Calculated properties

## B₄N₃As in #44
GFN1-xTB (tight binding) results
remark: doubtful: it relaxed to a cell whose proportions differ from the given one's by over 8%
density of states within about 0.2 eV of the Fermi level: 0.132 states/eV per atom

## CaLu₂ZrCu₄ in #166, uniaxially strained by +1.5% along [0001]
DFT (PBE) results
density of states within about 0.2 eV of the Fermi level: 0.758 states/eV per atom
energy relative to the unstrained cell: 0.742 meV/atom
uniaxial stress, positive in tension: 0.967 GPa